DFT results

Crystal, Space group, System, Method, Remark, Result
1T-TiTe2, P-3m1, "+2.4% uniaxial strain along [1-100], other dimensions held", DFT (LDA), -, "DOS near EF (about ±0.2 eV) 0.461 states/eV per atom; mean magnitude of the group velocity on the Fermi surface 4.279 10⁵ m/s; strain energy 4.327 meV/atom; σ (uniaxial, tension positive) 2.178 GPa"
As2P5I3, Cm, -, r²SCAN+D4, doubtful, DOS near EF (about ±0.2 eV) 0.260 states/eV per atom
Ti2GaB, P63/mmc, -, DFT (r2SCAN), -, DOS near EF (about ±0.2 eV) 0.571 states/eV per atom
Be2Ir4GaAl, R-3m, (0001) in-plane biaxial strain of -1.6%, DFT (PBEsol), -, DOS near EF (about ±0.2 eV) 0.261 states/eV per atom; strain energy 8.782 meV/atom; average of the two in-plane principal stresses (tension taken as positive) -7.062 GPa
Ni2SiGe, Pmc21, [010] axis strained uniaxially by -2.25%, DFT (PBE), -, "DOS near EF (about ±0.2 eV) 0.282 states/eV per atom; strain energy 2.556 meV/atom; σ (uniaxial, tension positive) -2.687 GPa"
TaNbC2, P-6m2, -, DFT (r2SCAN), -, DOS near EF (about ±0.2 eV) 0.425 states/eV per atom; mean magnitude of the group velocity on the Fermi surface 6.248 10⁵ m/s
Co2ZrSi6, P-3m1, (11-20) in-plane biaxial strain of -1%, DFT (PBE), -, DOS near EF (about ±0.2 eV) 0.315 states/eV per atom; strain energy 2.501 meV/atom; average of the two in-plane principal stresses (tension taken as positive) -2.682 GPa
ZrTa2Mo, P2/m, at 10 GPa, DFT (PBE), -, DOS near EF (about ±0.2 eV) 1.124 states/eV per atom; mean magnitude of the group velocity on the Fermi surface 3.736 10⁵ m/s
Ta4Ru2N3, C2/m, -, DFT (LDA), -, DOS near EF (about ±0.2 eV) 0.598 states/eV per atom
W4Cr, R-3m, -, DFT (PBE), -, DOS near EF (about ±0.2 eV) 0.545 states/eV per atom
PtMoTe4, P2/m, under an applied pressure of 1 GPa, DFT (PBEsol), -, DOS near EF (about ±0.2 eV) 0.684 states/eV per atom
InAuSb2, P3m1, at the lattice parameters of InGaSb2, DFT (PBEsol), -, DOS near EF (about ±0.2 eV) 0.812 states/eV per atom; mean magnitude of the group velocity on the Fermi surface 4.491 10⁵ m/s
L11 CuPt, -, at the lattice parameters of NiPt, vdW-DF-C09, -, DOS near EF (about ±0.2 eV) 0.421 states/eV per atom; mean magnitude of the group velocity on the Fermi surface 7.420 10⁵ m/s
CoNi2Si6, P-3m1, -, DFT (r2SCAN), -, DOS near EF (about ±0.2 eV) 0.134 states/eV per atom
NbWC, P3m1, [11-20] axis strained uniaxially by +1%, vdW-DF-C09, -, "DOS near EF (about ±0.2 eV) 0.363 states/eV per atom; mean magnitude of the group velocity on the Fermi surface 6.267 10⁵ m/s; strain energy 1.736 meV/atom; σ (uniaxial, tension positive) 4.217 GPa"
CoNi2AgAl4, Pmmm, -, SCAN, -, DOS near EF (about ±0.2 eV) 0.327 states/eV per atom; spin polarization near EF -6.13 %; largest on-site spin moment 1.143 μ_B
CaIr2As2, I4/mmm, -, DFT (LDA), -, DOS near EF (about ±0.2 eV) 0.414 states/eV per atom
CrW3C2N2, Fmm2, (001) in-plane biaxial strain of -2.4%, DFT (PBEsol), -, DOS near EF (about ±0.2 eV) 0.361 states/eV per atom; average of the two in-plane principal stresses (tension taken as positive) -24.14 GPa
TaTi3Si3Ge, Pmm2, (001) in-plane biaxial strain of +1.2%, AM05, -, DOS near EF (about ±0.2 eV) 0.611 states/eV per atom
tantalum carbide, P63mc, -, DFT (PBEsol), -, DOS near EF (about ±0.2 eV) 0.355 states/eV per atom
Cu2PH, P-6m2, under an applied pressure of 6 GPa, AM05, -, DOS near EF (about ±0.2 eV) 0.340 states/eV per atom; mean magnitude of the group velocity on the Fermi surface 6.752 10⁵ m/s
tantalum disulfide, -, "atomically thin sheet, +1% in-plane biaxial strain", PW91, -, DOS near EF (about ±0.2 eV) 0.542 states/eV per atom
hafnium trialuminide, Pm-3m, at the lattice parameters of HfRh3, SCAN, -, DOS near EF (about ±0.2 eV) 0.379 states/eV per atom
Al2NP, P4/mmm, -, DFT (PBE), -, DOS near EF (about ±0.2 eV) 0.133 states/eV per atom